Simulation summary

a Si dangling bond (backed by two C and one N) with added Cl near the interface of nitrided SiO2 on 4H-SiC(11-20), 0.7 Å into the 4H-SiC from interface 1; HISS (remark: one site in one model; the site was built around H, so may be tight; a lower structure may be missing; includes a wider rearrangement of the stack; not checked against measurements); Cl binding energy at fixed charge state q = 0 (free-atom reference, positive = bound) 4.85 eV; binding energy with respect to free atomic chlorine (positive when bound) for EF at the valence band edge of 4H-SiC 3.21 eV; binding energy relative to an isolated Cl atom with the Fermi level at midgap of 4H-SiC (positive = bound) 4.85 eV; E_bind(Cl) (isolated-atom reference, exothermic positive, EF = E_CBM of 4H-SiC) 4.40 eV
arsenic vacancy with Cl added, close to the interface between Al2O3 and As-terminated In0.5Ga0.5As(001), 1.1 Å into the In0.5Ga0.5As from its upper (001) interface with Al2O3, arsenic-terminated (interface 1); HSE06 (remark: one site in one model; not checked against measurements); Cl binding energy at fixed charge state q = +2 (free-atom reference, positive = bound) 4.31 eV; Cl binding energy at fixed charge state q = +1 (free-atom reference, positive = bound) 3.28 eV; binding energy (BE) relative to gas-phase atomic Cl (EF − E_VBM = 0 in In0.5Ga0.5As, positive means bound) 3.77 eV; Cl binding energy Eb (free-atom reference, positive if bound, EF at In0.5Ga0.5As midgap) 3.84 eV; Cl binding energy relative to the gas-phase atom (positive when bound, electron chemical potential at the In0.5Ga0.5As CBM) 3.58 eV
a Si dangling bond (backed by two Si and one O) with added Cl near the interface of HfSiO4 on Si(001), 0.7 Å into the Si from interface 1, the upper (001) face of Si against HfSiO4; HSE06 (remark: one site in one model; the site was built around H, so may be tight; a lower structure may be missing; not checked against measurements); Cl binding energy at fixed charge state q = 0 (free-atom reference, positive = bound) 3.87 eV; binding energy Eb with respect to a free Cl atom (EF at the Si VBM, Eb > 0 if bound) 3.51 eV; binding energy relative to an isolated Cl atom with the Fermi level at Si midgap (positive = bound) 3.87 eV; E_bind (isolated Cl atom reference, EF = E_CBM(Si), > 0 if bound) 3.80 eV